At the r²SCAN shifted to the HSE06 gap level, hexagonal ZnS (zinc sulphide) (P63mc) shows an optical absorption edge at 1 μm⁻¹ (direct transitions only) of 3.41 eV, a calculated offset of the absorption onset above the band gap of 0.02 eV, an optical absorption edge at 10 μm⁻¹ (direct transitions only) of 4.58 eV, an α_direct at λ = 589 nm of 0.00 per μm and a limiting efficiency of a 0.5-micrometre-thick solar cell based on the direct absorption spectrum of 1.6 %. At the r²SCAN+rVV10 shifted to the HSE06 gap level, triclinic C26H36N4O8Zn (P-1) shows an optical absorption edge at 1 μm⁻¹ (direct transitions only) of 4.32 eV, a calculated offset of the absorption onset above the band gap of 0.01 eV, an optical absorption edge at 10 μm⁻¹ (direct transitions only) of 5.03 eV, an α_direct at λ = 589 nm of 0.00 per μm and a limiting efficiency of a 0.5-micrometre-thick solar cell based on the direct absorption spectrum of 0.0 %.